We ran r2SCAN + SOC on p-type conduction in WNa5O4N in Cmc21 (remark: The holes are so heavy that they may hop rather than move in bands, which the calculation assumes) and found that its thermoelectric power at 900 K and a carrier density of 1e+18 cm⁻³ is 924 uV/K, its thermoelectric power at 900 K and a carrier density of 1e+19 cm⁻³ is 725 uV/K, its thermoelectric power at 900 K and a carrier density of 1e+20 cm⁻³ is 527 uV/K and its thermoelectric power at 900 K and a carrier density of 1e+21 cm⁻³ is 330 uV/K.
We ran r2SCAN + SOC on electron carriers in SrNa2P4O12 in P4/nbm and found that its thermoelectric power at 900 K and a carrier density of 1e+18 cm⁻³ is -552 uV/K, its thermoelectric power at 900 K and a carrier density of 1e+19 cm⁻³ is -355 uV/K and its thermoelectric power at 900 K and a carrier density of 1e+20 cm⁻³ is -172 uV/K.